gaseous Al(N(CH3)2)3 (10 Pa in 100 Pa of N2) was studied in unimolecular rate theory on ωB97M(2)//PBE0-D3(BJ) (remark: the same calculation in ωB97M-V missed its lab check on main-group rates; the vapour is mostly oligomers, which may decompose faster; faster routes may be missing), where its log10 of the total one-step unimolecular decomposition rate by way of monomers in s⁻¹ (100 °C) equals -19.0, its log10 of the total one-step unimolecular decomposition rate by way of monomers in s⁻¹ (200 °C) equals -10.5, its log10 of the total one-step unimolecular decomposition rate by way of monomers in s⁻¹ (300 °C) equals -5.0, its log10 of the total one-step unimolecular decomposition rate by way of monomers in s⁻¹ (400 °C) equals -1.2 and its temperature at which the total one-step unimolecular decomposition rate by way of monomers reaches 0.01 s⁻¹ equals 375 °C.